| crystal | symmetry | method | average distance from the Se site to its 3 nearest neighbors [Å] |
|---|---|---|---|
| PtPdSe4 | P21/c, monoclinic | rev-vdW-DF2 | 2.457 |